DFT results

a free-standing (-111) film of 6 cation layers cut from monoclinic (P21/c) ZrO2, bare, doped with 2 La for Zr and 1 O vacancy per 44 Å² cell, dopants in the second cation layer; one-shot HSE06 on r2SCAN+rVV10 orbitals and geometries (remark: the same calculation in r2SCAN+rVV10 missed its lab check; includes a move of the O vacancy to the surface); La segregation energy with respect to the middle of the slab (negative values favour segregation): -0.396 eV per La
free-standing (111) slab of polar orthorhombic (Pca21) Hf$_{0.5}$Zr$_{0.5}$O$_{2}$ with 6 cation layers, c polar axis, Hf and Zr ordered in alternate planes, 1×2 lateral cell, 2 pairs of OH⁻ (positive face) and H⁺ (negative face), 2 La at Hf sites plus 1 O vacancy per 91 Å² cell, dopants in the surface cation layer of the positive face; r2SCAN+rVV10 (remark: this method missed its lab check; includes a lasting rearrangement of the host); La segregation energy with respect to the middle of the slab (negative values favour segregation): -2.336 eV per La
free-standing (100) slab of polar orthorhombic (Pca21) HfO$_{2}$ with 6 cation layers, c-polar, 1×2 surface cell (51 Å²), clean faces, 1 La_Hf + 1 F_O, both at the outermost cation layer; r2SCAN+rVV10 (remark: this method missed its lab check; the doped film is only metastable); La segregation energy with respect to the middle of the slab (negative values favour segregation): -2.627 eV per La